At the HSE06 on r²SCAN geometries level, an O atom (bonded to 2 In and 2 Ga; 3.29 Å from the defect) at an O vacancy (charge 0; the missing O was bonded to 3 In; nearest metals In at 1.7 Å, In at 2.0 Å, In at 2.2 Å, In at 3.2 Å and In at 3.3 Å) in amorphous In-Ga oxide (In:Ga = 2:1) (remark: such values missed their lab check; a learned potential made the glass; the sign means little, as η is near 1) shows a C_Q(¹⁷O) of 4.18 MHz. According to RPBE//rev-vdW-DF2, the reaction SiH₃Cl* → SiH₃* + Cl* on Ni/Si-terminated NiSi(111) precovered with 1.9 (EtCp) per nm² (slab cell with a surface area of 1.54 nm²) (remark: the clean surface was searched harder than the layer; it binds differently on the clean surface; the clean surface's cell may differ in width) has a coverage-induced shift of the transition-state energy from its clean-surface value, both relative to the gas phase of -0.33 eV. At the r²SCAN-D4//ωB97X-D3(BJ) level, the gas-phase ligand exchange Ir(CH2CHCHCH2)Cp + AlCl3 → Ir(CH2CHCHCH2)Cl + AlCpCl2 (remark: not checked against measurements) shows a relative enthalpy ΔH of the singlet TS in step 1 of 2 at 298 K (separated reactants as zero) of 6.9 kJ mol⁻¹. According to RPBE//rev-vdW-DF2, the reaction Zn(C2H5)2* → Zn(C2H5)* + C2H5* on Mo(110) precovered with 5.3 I per nm² (1.12 nm² cell) (remark: the reactant is unbound in this method, so this means little) has an activation energy (Ea) relative to the adsorbed reactant state of 0.03 eV. According to r²SCAN+rVV10, the reaction O-H* + O-Zr(NMe2)3* → (O)2Zr(NMe2)2* + HNMe2 (later ligand exchange; following O-H* + Zr(NMe2)4 → O-Zr(NMe2)3* + HNMe2; the grafted Zr is bonded to two O of the surface) on hydroxylated HfO₂ (monoclinic) (1̄11), 2.3 terminal + 2.3 bridging OH/nm^2 (in-plane supercell area 1.31 nm²) (remark: this method missed its lab check on barriers; other bonds change too; the path ends above the lowest product, and the step's own rise may be far lower) has an Ea,overall incl. desorption (largest energy increase from any state to a later one) of 2.00 eV. At the collision-limit rate theory on PBE0-D3(BJ)//ωB97X-D3(BJ) level, the bimolecular gas-phase exchange TiH₂I₂ + SiH₄ → TiH₃I + SiH₃I (remark: not checked against measurements; no saddle was found, and the real rate may be far lower; the pair may lose H2 instead) shows a common logarithm of an upper bound on the second-order rate coefficient in cm³ molecule⁻¹ s⁻¹ at 100 °C in the infinite-pressure limit of -25.9, a common logarithm of an upper bound on the second-order rate coefficient in cm³ molecule⁻¹ s⁻¹ at 200 °C in the infinite-pressure limit of -22.2, a common logarithm of an upper bound on the second-order rate coefficient in cm³ molecule⁻¹ s⁻¹ at 300 °C in the infinite-pressure limit of -19.8 and a common logarithm of an upper bound on the second-order rate coefficient in cm³ molecule⁻¹ s⁻¹ at 400 °C in the infinite-pressure limit of -18.0. At the r²SCAN with half a core hole level, an O atom (neighbours Ga at 1.93 Å (which has 4 O), Zn at 1.94 Å (4 O), Ga at 2.00 Å (3 O), Zn at 2.07 Å (4 O); 1.7 Å from the defect) at an O vacancy (charge 0; the missing O was bonded to 2 Ga and 1 Zn; nearest metals Ga at 1.4 Å, Zn at 1.8 Å, Ga at 2.0 Å, Zn at 3.1 Å and Zn at 3.2 Å) in amorphous Ga-Zn oxide (Ga:Zn = 1:1) (remark: such values missed their lab check; a learned potential made the glass) shows a chemical shift of the O K absorption edge onset vs. the same atom with the defect absent of 0.23 eV and a change in oxygen K-edge X-ray absorption centroid energy from that of the same atom without the defect of 0.36 eV. At the PBE0-D3(BJ)//ωB97X-D3(BJ) level, the reactant complex of the gas-phase protolysis Ti(OH)3F + H2O → Ti(OH)4 + HF (singlet) (remark: not checked against measurements) shows an enthalpy relative to the separated reactants at 298 K of -32.7 kJ mol⁻¹. According to LAK on r²SCAN geometries, Si₃Ge (space group P-4m2) in which N replaces 1.04% of the Si atoms (3.8×10²⁰ cm⁻³) (ordered alloy, neutral dopant array, 4 Si nearest neighbours, unrelaxed cell (undoped r2SCAN lattice), site symmetry m, SOC off) (remark: not checked against measurements; another form is close in energy, and other methods may prefer it) has a N contribution to the conduction band minimum of 0.0 % and an exchange splitting of the conduction band minimum (minority minus majority spin) of 0.005 eV. At the HSE06-D3(BJ)//r²SCAN+rVV10 with a ωB97M-V cluster correction level, the reaction N-H* + Ge(OMe)4 → N-Ge(OMe)3* + MeOH (first ligand exchange) on β-Si3N4(0001) with 6.0 NH2 and 6.0 NH per nm² (1.50 nm² cell) (remark: r2SCAN+rVV10 missed its lab check on barriers) shows an activation energy from the adsorbed state of 0.74 eV, an E(TS) − E(separated reactants) of -0.08 eV, an E(TS) − E(adsorbed products) of 0.69 eV and an overall ΔE‡ including the desorption step (greatest rise from any state to any that follows it) of 0.74 eV. At the B3LYP-D4/C-PCM with 12 explicit outer waters level, the complex ion [Ir(NH₃)₄(H₂O)₂]⁴⁺ dissolved in water (octahedral, spin multiplicity 2) (remark: a structure keeps a stray imaginary mode; a species often fell apart among outer waters) shows a total number of HBs donated to the outer solvating waters of 12 and a count of accepted hydrogen bonds from outer-sphere water of 0.00. According to r²SCAN+rVV10 on rescaled r²SCAN geometries, one C atom captured by the Si monovacancy in niobium disilicide (NbSi₂) (P6₂22, #180) (C coordinated by 3 Si, vacancy formation energy included, referenced to diamond and elemental Si) (remark: not checked against measurements) has a solution energy E_sol excluding zero-point energy of 3.46 eV. At the r²SCAN ΔSCF on r²SCAN+rVV10 geometries level, an O atom (bonded to Ru) of intact adsorbed RuO4 on pristine hexagonal La₂O₃(0001) (0.83 nm⁻² coverage) (remark: not checked against measurements; a little less sure, as it converged slowly) shows an EB(O 1s) − EB(O 1s, O bonded to Ru in RuO₄ gas) of -4.57 eV and a final-state effect on the O 1s core-electron binding energy shift from O bonded to Ru in gaseous RuO₄ of -3.37 eV. According to r²SCAN, yttrium diffusion via vacancies in OsAl (Pm3̄m, #221) (Os-site substitutional–vacancy pair, vacancy also on the Os site) has a Q_Bader(Y), lowest-energy state of 1.37 e, a m_Y, lowest-energy state of 0 μ_B, a ground-state relaxation volume of 13.0 Å³, a d_min(Y-Al) in the lowest-energy configuration of 2.80 Å and a d_min(Y-Os) in the lowest-energy configuration of 2.94 Å. At the transition-state theory on r²SCAN+rVV10 level, an isolated Al adatom on Al(111) with in-surface Au at a concentration of 1/4 ML (remark: not checked against measurements; the added element's arrangement is assumed) shows a hopping rate per path in the easiest direction at 25 °C of 8.8e+08 s⁻¹, a hopping rate per path in the easiest direction at 100 °C of 5e+09 s⁻¹, a hopping rate per path in the easiest direction at 250 °C of 3.6e+10 s⁻¹ and a hopping rate per path in the easiest direction at 400 °C of 1.1e+11 s⁻¹. According to r²SCAN + T-matrix and Boltzmann transport, arsenic on the gallium site (AsGa) in IGZO (ZnInGaO₄) (R3m, #160) (BTE-RTA at 300 K, ordered configuration, neutral defect density 1 × 10^20 cm^-3) (remark: this method missed its lab check; the real, disordered material conducts heat much less well; rough, as an atom is too loosely held to be harmonic) has a phonon MFP Λ at κ_cum/κL = 50% of 170 nm. At the r²SCAN on r²SCAN+rVV10 geometries level, a t-ZrO₂ (100) slab in vacuum (P42/nmc, 8 cation layers) (indices for (a, b, c) = (3.6, 3.6, 5.2) Å, 1 NH₃(ads) per 37 Å² on each side) (remark: not checked against measurements; it may have no barrier to the lower form; sensitive to the arrangement of H; only metastable) shows an absolute electrostatic potential energy difference between the vacuum regions on either side of the slab of 0.01 eV. At the HISS level, magnesium on the aluminum site (MgAl) in alpha-aluminum(III) oxide (R3̄c, #167) (total magnetization (μB): 2 for q = +1, 1 for q = 0) shows a configuration-coordinate difference ΔQ between the q = +1 and q = 0 equilibrium geometries of 1.97 amu^½ Å and a maximum displacement of any atom between the q = +1 and q = 0 geometries of 0.23 Å. According to r²SCAN, a Zn atom (bonded to 4 O; 3.32 Å from the defect) at an O vacancy (charge +2; the missing O was bonded to 3 In; nearest metals In at 2.0 Å, In at 2.3 Å, Zn at 3.3 Å, In at 3.3 Å and In at 3.6 Å) in amorphous InZnO_x (In/Zn = 2/1) (remark: such values missed their lab check; a learned potential made the glass; the structure isn't a minimum in HSE06; includes a lasting rearrangement of the glass) has a ⁶⁷Zn quadrupolar coupling constant C_Q of -16.7 MHz and an electric field gradient asymmetry parameter of 0.58. According to r²SCAN+rVV10, the reaction CH3Cl(g) → CH3* + Cl* (dissociative adsorption; CH3 goes to the C atom and Cl to the Si atom) at two bonded surface atoms (bare Si and bare C) on otherwise H-covered 4H-SiC(11-20) (1.07 nm² cell) has a C–C separation in the transition state (bond formed in the reaction) of 3.25 Å, a saddle-point distance R(Cl···Si) of the bond formed in the reaction of 2.22 Å, a saddle-point distance R(C···Cl) of the bond broken in the reaction of 2.27 Å and a lower limit of the transition-state imaginary vibrational frequency of 1003 cm⁻¹. At the PBEsol on HSE06 geometries level, the nitrogen-oxygen pair (N(Ge)–Oᵢ) in germanium (Ge) (at the measured lattice, charge 0, spin 1/2, about C1 symmetry, nucleus: Ge with 4 Ge at 2.45 Å, 4.01 Å from the atom with the most spin) shows a Voronoi spin population of the atom of 0.033 electrons. According to ωB97X-D3(BJ), the transition state for the gas-phase ligand-exchange reaction MoHF₅ + SiH₄ → MoH₂F₄ + SiH₃F (singlet-state reaction) has a length of the forming Si–F bond of 1.88 Å and a Mayer bond order of the developing silicon–fluorine bond of 0.51. According to r²SCAN, zinc impurity at the CSL Σ9 (114)[11̄0] symmetric tilt boundary in fcc iridium (solute coverage of one atom per 1.25 nm²) (remark: this method missed its lab check) has a minimum segregation energy over all sites, relative to a substitutional site in bulk Ir (negative if bound) of -0.48 eV. At the r²SCAN level, one additional N atom incorporated in an amorphous Ti₃₅Si₂₂N₄₃ matrix (averaged over structural models, ZPE neglected) (remark: not checked against measurements; a most stable site has a host atom moved to another place, and a lower one may have been missed; exchange with the host's own atoms wasn't searched, and may be easier; for H in metallic glasses such barriers are mostly above the measured ones; a learned potential made the glass) shows a diffusion barrier of 2.53 eV.